When the gas-phase oxidative addition Ir(EtCp) + HBr → IrH(EtCp)Br is calculated with CCSD(T)//ωB97X-D3(BJ) (remark: the same calculation in ωB97M-V missed its lab check on transition metals' reaction enthalpies; strong spin-orbit coupling is left out), the ΔH of reaction at 298 K is -385.2 kJ mol⁻¹. When rhenium ad-atom on a single freestanding sheet of 2H-phase WSe2 is calculated with r2SCAN+rVV10 (remark: the same atoms are lower as another defect; such values missed their lab check), the E(0/1+) - E_VBM is 0.29 eV, the E_CBM - E(0/1+) is 1.41 eV, the vacuum-referenced (+1/0) charge transition level is -5.05 eV, the E(1−/0) - E_VBM is 1.07 eV, the E_CBM - E(1−/0) is 0.63 eV and the vacuum-referenced (0/-1) charge transition level is -4.27 eV. We ran r2SCAN meta-GGA on B_P in zinc-blende indium phosphide (uncharged, 2 unpaired e⁻) (remark: rough, as its electronic state depends on the k-points) and found that its distance of the boron atom from its nominal lattice position is 0.06 angstrom. We ran HSE06 ΔSCF on r2SCAN+rVV10 geometries on a Cl atom (bonded to Mo, and to Y of the surface; Cl-Mo 2.67 Å, Cl-surface Y 2.77 Å) of intact adsorbed MoO2Cl2 on adsorbate-free Y2O3(111) in the bixbyite structure (adsorption density 0.52 nm⁻²) (remark: not checked against measurements; partly dissociated, with a bond stretched by over 18%; at best metastable, as a reacted form is lower) and found that its ΔBE(Cl 2p3/2) vs. Cl bonded to Mo in MoO2Cl2(g) is -3.10 eV. We ran r2SCAN on HSE06 geometries on B_Si-Ge_Si in 4H-silicon carbide (4H polytype, charge 0, spin 1/2, on the hexagonal site of Si and the hexagonal site of Si, about C1 symmetry, nucleus: Si with 4 C at 1.86 to 1.89 Å, 1.86 Å from the atom with the most spin, the lower in isotropic coupling's size of 2 such) and found that its local spin population from Voronoi analysis is 0.003 electrons. We ran TASK on r2SCAN+rVV10 geometries on (0001)-oriented wurtzite AlN between short-circuited titanium-terminated TiN(111) electrodes (8 cation planes thick, rock-salt TiN strained to fit the film, abrupt single-domain model, with 1 N added for each outermost cation at its top interface) (remark: not checked against measurements; an electrode reconstructed; such voltages were far off in lab checks, mostly with the wrong sign) and found that its built-in voltage V_bi (top minus bottom electron barrier, D = 0) is 1.14 V. We ran ωB97M-V/SMD//B3LYP-D4 on the aqueous cleavage of the Si-F bond of Si(SiH3)3-F (a cluster model of silicon after a halogen's etch) by water (4 further explicit waters, in pure water, associative path) (remark: this method missed its lab check) and found that its overall free-energy barrier ΔG‡ (25 °C, largest climb from the reactants or any earlier minimum) is 73.9 kJ mol⁻¹ and its lg(k/s⁻¹) per bond from Eyring theory in pure H2O at 25 °C is -0.2. We ran RPBE//r2SCAN+rVV10 on the reaction In* + 3 F* + 2 Htfac(g) → In vacancy + InF(tfac)2(g) + 2 HF(g) (tfac = trifluoroacetylacetonate) at a top In atom (originally bonded to 6 F) on InF3 surface with (01-12) orientation (simulation cell with a 1.17 nm² cross-section parallel to the surface) (remark: r2SCAN+rVV10 missed its lab check on which materials etch) and found that its ΔE_overall per atom removed is 2.70 eV. When cyclo[C(CH2CH2)CHCHCHCH]_ads → cyclo[C(CHCH2)CHCHCHCH]_ads + H_ads at the Al/Ru-terminated RuAl(110) surface is calculated with rev-vdW-DF2 (remark: this method missed its lab check), the energy barrier for the surface reaction from the adsorbed initial state is 0.23 eV. We ran LAK on r2SCAN geometries on an O atom (bonded to 4 In at 2.08 to 2.59 Å) in a-In-Zn-O (cation ratio In:Zn = 5:1) (defect-free quenched configuration #5) (remark: such values missed their lab check; a learned potential made the glass) and found that its electric quadrupole coupling constant C_Q of the O-17 nucleus is 1.75 MHz. We ran PBEsol + harmonic transition-state theory on rescaled r2SCAN geometries and vibrations on Cl_i migration in tetragonal Ti2CN (I41/amd) (Cl on the C site with that C atom displaced, slowest direction, in the (001) plane) (remark: not checked against measurements; the lowest interstitial has a host atom off its site, which may take a high barrier to reach; in the undisturbed crystal it would dissolve less, bind to vacancies much more strongly and perhaps move faster; the small cell strains the interstitial, raising its energy; the small cell strains the saddle, raising its energy; a lower path may have been missed; most of the impurity would be trapped at vacancies, so a measured diffusivity would be lower; reaching this path from the most stable site may cost more) and found that its base-10 logarithm of the diffusivity D (m²/s) at 100 °C is -70.1, its base-10 logarithm of the diffusivity D (m²/s) at 400 °C is -42.2, its base-10 logarithm of the diffusivity D (m²/s) at 800 °C is -29.3, its activation energy for diffusion from the Arrhenius slope at 400 °C is 4.63 eV and its base-10 logarithm of the Arrhenius prefactor for diffusion in m²/s at 400 °C is -7.5. When the band of the scissor of CH2 bonded to C and Ir (mixed with the bend of CH bonded to two C and Ru; one mode per cell) at the reacting site after the step Ru(EtCp)2 → C14H17Ru* + H* (Ru(EtCp)2 dissociates at a C-H bond of an ethyl's CH3) on clean Ir(111) (cell covering 1.0 square nanometres) is calculated with r2SCAN+rVV10 (remark: not checked against measurements; the product may have lower forms), the absolute IR intensity A per cell (E-field perpendicular to the surface) is 0.1 km/mol.